Compound & Symmetry & System & Method & Remark & Result \\
\hline
tetragonal Ag$_{2}$Au$_{9}$Mn & P4/mmm, No. 123 & - & PBEsol+DMFT & not the ground state & long-time d-shell moment in the paramagnet (maximum over sites) 4.010 Bohr magnetons; largest equal-time local magnetic moment of any d shell 4.081 Bohr magnetons \\
NbRhNi4 & F-43m & neutral Nb vacancy, 24-atom cell & PBEsol+DMFT & - & long-time d-shell moment in the paramagnet (maximum over sites) 0.237 Bohr magnetons; largest equal-time local magnetic moment of any d shell 1.748 Bohr magnetons \\
MgTi2O4 & Fd-3m & Mn substituting for Ti, 25% Mn & PBEsol+DMFT & - & long-time d-shell moment in the paramagnet (maximum over sites) 4.800 Bohr magnetons; largest equal-time local magnetic moment of any d shell 4.820 Bohr magnetons \\
tetragonal CoFeGaNi & I-4m2, No. 119 & - & PBEsol+DMFT & - & long-time d-shell moment in the paramagnet (maximum over sites) 2.330 Bohr magnetons; largest equal-time local magnetic moment of any d shell 2.603 Bohr magnetons \\
α-PbO2-type F$_{2}$Mn & - & neutral F-site vacancy, 24-atom cell & PBEsol+DMFT & - & long-time d-shell moment in the paramagnet (maximum over sites) 4.924 Bohr magnetons; largest equal-time local magnetic moment of any d shell 4.931 Bohr magnetons \\
Heusler Co$_{2}$MnSn & - & - & PBEsol+DMFT & - & long-time d-shell moment in the paramagnet (maximum over sites) 3.511 Bohr magnetons; largest equal-time local magnetic moment of any d shell 3.668 Bohr magnetons \\
Ti7FeIn4N4 & P-6m2 & far pair & PBEsol+DMFT & - & long-time d-shell moment in the paramagnet (maximum over sites) 2.050 Bohr magnetons; largest equal-time local magnetic moment of any d shell 2.471 Bohr magnetons \\
tetragonal As$_{4}$CaCo$_{4}$La & P4/mmm, No. 123 & (101)-oriented surface, 7.4 Å film & PBEsol+DMFT & - & long-time d-shell moment in the paramagnet (maximum over sites) 0.304 Bohr magnetons; largest equal-time local magnetic moment of any d shell 1.415 Bohr magnetons; quasiparticle mass enhancement 1/Z 1.379 \\
CoRh2Te4 & - & (001) film, about 12 Å thick (on the ordered crystal's own axes), with S for the outermost Te & PBEsol+DMFT & - & long-time d-shell moment in the paramagnet (maximum over sites) 0.309 Bohr magnetons; largest equal-time local magnetic moment of any d shell 1.401 Bohr magnetons; quasiparticle mass enhancement 1/Z 1.265 \\
CrMnIrSi & F-43m & As substituting for Si, 1 in 8 & PBEsol+DMFT & - & long-time d-shell moment in the paramagnet (maximum over sites) 3.373 Bohr magnetons; largest equal-time local magnetic moment of any d shell 3.573 Bohr magnetons \\
trigonal NbOs$_{6}$W & P-3m1, No. 164 & - & PBEsol+DMFT & - & long-time d-shell moment in the paramagnet (maximum over sites) 0.000 Bohr magnetons; largest equal-time local magnetic moment of any d shell 1.704 Bohr magnetons; quasiparticle mass enhancement 1/Z 1.008 \\
tetragonal AuIn$_{4}$Rh & P4/mmm, No. 123 & (101)-oriented surface, 3.7 Å film & PBEsol+DMFT & - & long-time d-shell moment in the paramagnet (maximum over sites) 0.042 Bohr magnetons; largest equal-time local magnetic moment of any d shell 1.106 Bohr magnetons; quasiparticle mass enhancement 1/Z 1.021 \\
CrTi2ZrN4 & P4/mmm & neutral Ti-on-Zr antisite, 32-atom cell & PBEsol+DMFT & - & long-time d-shell moment in the paramagnet (maximum over sites) 2.969 Bohr magnetons; largest equal-time local magnetic moment of any d shell 3.283 Bohr magnetons \\
RhPd2Cu5 & Fmmm & Zn substituting for Rh, 1 in 4 & PBEsol+DMFT & - & long-time d-shell moment in the paramagnet (maximum over sites) 0.207 Bohr magnetons; largest equal-time local magnetic moment of any d shell 1.125 Bohr magnetons \\
tetragonal FeTa$_{5}$ & P4/mmm, No. 123 & (101)-oriented surface, 12.1 Å film & PBEsol+DMFT & - & long-time d-shell moment in the paramagnet (maximum over sites) 0.442 Bohr magnetons; largest equal-time local magnetic moment of any d shell 1.831 Bohr magnetons; quasiparticle mass enhancement 1/Z 1.165 \\
cubic CoGa$_{2}$Ir & Fm-3m, No. 225 & - & PBEsol+DMFT & - & long-time d-shell moment in the paramagnet (maximum over sites) 0.345 Bohr magnetons; largest equal-time local magnetic moment of any d shell 1.408 Bohr magnetons \\
orthorhombic CoPt$_{5}$ & Amm2, No. 38 & - & PBEsol+DMFT & - & long-time d-shell moment in the paramagnet (maximum over sites) 1.753 Bohr magnetons; largest equal-time local magnetic moment of any d shell 1.977 Bohr magnetons \\
monoclinic Co$_{3}$NiPt & Cm, No. 8 & - & PBEsol+DMFT & - & long-time d-shell moment in the paramagnet (maximum over sites) 1.159 Bohr magnetons; largest equal-time local magnetic moment of any d shell 1.753 Bohr magnetons; quasiparticle mass enhancement 1/Z 2.728 \\
cubic AlFe$_{4}$Hf & F-43m, No. 216 & - & PBEsol+DMFT & - & long-time d-shell moment in the paramagnet (maximum over sites) 0.900 Bohr magnetons; largest equal-time local magnetic moment of any d shell 1.961 Bohr magnetons \\
CoPt2Ni & Pmm2 & neutral Co vacancy, 32-atom cell & PBEsol+DMFT & - & long-time d-shell moment in the paramagnet (maximum over sites) 1.499 Bohr magnetons; largest equal-time local magnetic moment of any d shell 1.882 Bohr magnetons \\
tetragonal As$_{2}$Cd & I4$_{1}$22, No. 98 & Nb incorporated on the Cd sublattice, 1 in 8 & PBEsol+DMFT & - & long-time d-shell moment in the paramagnet (maximum over sites) 1.366 Bohr magnetons; largest equal-time local magnetic moment of any d shell 2.034 Bohr magnetons \\
Ta5TiC5Si & Cm & O substituting for C (site 4 of 5), 20% O & PBEsol+DMFT & - & long-time d-shell moment in the paramagnet (maximum over sites) 0.010 Bohr magnetons; largest equal-time local magnetic moment of any d shell 1.525 Bohr magnetons \\
Ti2AlN & P63/mmc & Li substituting for Ti, 1 in 16 & PBEsol+DMFT & - & long-time d-shell moment in the paramagnet (maximum over sites) 0.114 Bohr magnetons; largest equal-time local magnetic moment of any d shell 1.554 Bohr magnetons \\
tetragonal NbO$_{4}$W & I4$_{1}$md, No. 109 & (110)-oriented surface, 4.9 Å film & PBEsol+DMFT & - & long-time d-shell moment in the paramagnet (maximum over sites) 0.000 Bohr magnetons; largest equal-time local magnetic moment of any d shell 1.444 Bohr magnetons; quasiparticle mass enhancement 1/Z 1.036 \\